{"formula": "Sc + Tl system (two neutral atoms in free space)", "case": "different orbitals for different spins, lowest state found", "xc": "scalar-relativistic LDA", "remark": "unlike r2SCAN's", "2M_S at R = 1.6 Å": 2}